First-principles data

Ag at the Rh position (next to 6 Rh and 6 Sn) in Sn3Rh5 (Cmmm, orthorhombic) (1/20 substitution) was studied in r2SCAN, where its a-axis lattice constant equals 7.364 Å, its b lattice parameter equals 8.419 Å, its lattice parameter c equals 4.161 Å, its mean distance between the dopant and its 12 nearest neighbours equals 2.889 Å and its volume change per atom equals 0.951 %.
Within r2SCAN, RbCaF3 (P4/mbm) is found to have an a-axis lattice constant of 6.259 Å and a lattice parameter c of 4.471 Å.
Within PBEsol, a (0001)-oriented film of In3Ti4 (approximately 12 Å in thickness, {0001}-oriented with respect to the parent hexagonal axes) is found to have an a-axis lattice constant of 7.943 Å, a mean NN distance of 2.818 Å and a thickness between the outermost atoms of 9.839 Å.
Rh6Mg2C (Fm-3m, cubic) was studied in r2SCAN, where its a-axis lattice constant equals 7.861 Å.
P at the O position (site 1 of 2) in Pb2SeO4F2 (C2/c, monoclinic) (1/16 substitution) was studied in HSE06, where its a-axis lattice constant equals 14.43 Å, its b lattice parameter equals 4.803 Å, its lattice parameter c equals 9.095 Å, its avg. dopant–NN distance equals 2.236 Å and its volume change per atom equals 5.604 %.
Within r2SCAN, Ag at the Rh position in Rh2ScSi2 (I4/mmm, tetragonal) (1/10 substitution) is found to have an a-axis lattice constant of 3.977 Å, a lattice parameter c of 9.850 Å, a mean distance between the dopant and its 4 nearest neighbours of 2.484 Å and a volume change per atom of 1.067 %.
TlRbS2O8 (R32, rhombohedral) was studied in r2SCAN, where its a-axis lattice constant equals 4.907 Å and its lattice parameter c equals 25.88 Å.
Within r2SCAN, P at the Se position (site 2 of 6) in Zn2CdMg3Se6 (Cm, monoclinic) (1/18 substitution) is found to have an a-axis lattice constant of 15.38 Å, a b lattice parameter of 4.130 Å, a lattice parameter c of 9.957 Å, a mean distance between the dopant and its 4 nearest neighbours of 2.495 Å and a volume change per atom of -0.311 %.
Within r2SCAN, Sn at the Bi position in Bi2Pb2KCs (Cm, monoclinic) (1/12 substitution) (remark: doubtful: a label or description may not fit the structure that was computed) is found to have an a-axis lattice constant of 12.26 Å.
GeSi5 (R3, rhombohedral) was studied in r2SCAN, where its a-axis lattice constant equals 6.677 Å and its lattice parameter c equals 19.14 Å.
Y at the Sr position in AlTiSr2O6 (Fm-3m, cubic) (1/8 substitution) was studied in r2SCAN, where its a-axis lattice constant equals 7.677 Å, its mean distance between the dopant and its 12 nearest neighbours equals 2.646 Å and its volume change per atom equals -1.000 %.
PtSe2 (C2/m, monoclinic) was studied in HSE06+D3, where its a-axis lattice constant equals 6.402 Å, its b lattice parameter equals 3.697 Å, its lattice parameter c equals 11.20 Å, its ρ equals 9.012 g/cc, its mean NN distance equals 2.494 Å and its mean nearest-neighbour (NN) distance of selenium for a coordination number of 3 equals 2.495 Å. As measured, PtSe2 (P-3m1) has a density of 9.53 g/cm³.
Within r2SCAN, Ba2Ga7Sn (P-4m2) is found to have an a-axis lattice constant of 4.676 Å and a lattice parameter c of 10.77 Å.
Pd at the Ti position in half-Heusler PtTiGe (1/8 substitution) was studied in r2SCAN, where its a-axis lattice constant equals 5.963 Å, its mean distance between the dopant and its 4 nearest neighbours equals 2.629 Å and its volume change per atom equals 0.691 %.
Within r2SCAN, Cu4YMg (F-43m, cubic) is found to have an a-axis lattice constant of 7.169 Å.
Within r2SCAN, Pd3Nb2 (Fmmm, orthorhombic) is found to have an a-axis lattice constant of 3.986 Å, a b lattice parameter of 3.988 Å, a lattice parameter c of 20.01 Å, a ρ of 10.55 g/cc, a mean NN distance of 2.794 Å and a mean nearest-neighbour (NN) distance of palladium for a coordination number of 12 of 2.826 Å.
Within r²SCAN+D3(BJ), Sn3Ge2Se10 (P-1) is found to have an a-axis lattice constant of 3.738 Å, a b lattice parameter of 7.225 Å and a lattice parameter c of 14.35 Å.
Within r2SCAN, Mg at the Zn position (site 1 of 2) in ordered Cd0.4Zn0.6O (R-3m, rhombohedral) (1/12 substitution) is found to have an a-axis lattice constant of 3.126 Å, a lattice parameter c of 38.87 Å, a mean distance between the dopant and its 6 nearest neighbours of 2.144 Å and a volume change per atom of -0.126 %.
Within r2SCAN, Bi substituting for Sn (site 2 of 2) in CdSn3Se4 (P4/mmm) (1 in 12) is found to have an a-axis lattice constant of 4.216 Å, a lattice parameter c of 11.88 Å, a mean distance between the dopant and its 6 nearest neighbours of 2.977 Å and a volume change per atom of 0.576 %.
CoHgC4N4Se4 (P1, triclinic) was studied in r2SCAN, where its a-axis lattice constant equals 4.880 Å, its b lattice parameter equals 8.328 Å and its lattice parameter c equals 8.331 Å.
Ta4Nb11MoAs2P14 (Imm2) was studied in r2SCAN, where its a-axis lattice constant equals 6.678 Å, its b lattice parameter equals 6.703 Å and its lattice parameter c equals 22.89 Å.
Within r²SCAN+D3(BJ), TiZrHf2S8 (P1, triclinic) is found to have an a-axis lattice constant of 3.593 Å, a b lattice parameter of 6.222 Å and a lattice parameter c of 12.18 Å.
W substituting for Ta in TaV2Si6 (C222) (1 in 4) was studied in r2SCAN, where its a-axis lattice constant equals 4.633 Å, its b lattice parameter equals 7.962 Å, its lattice parameter c equals 6.395 Å, its mean distance between the dopant and its 10 nearest neighbours equals 2.614 Å and its volume change per atom equals -0.750 %.
Within PBEsol, Cd at the Pd position in NiPdSr2As4 (Pm, monoclinic) (1/4 substitution) is found to have an a-axis lattice constant of 4.394 Å, a b lattice parameter of 4.575 Å, a lattice parameter c of 8.575 Å, a mean distance between the dopant and its 5 nearest neighbours of 2.670 Å and a volume change per atom of 1.721 %.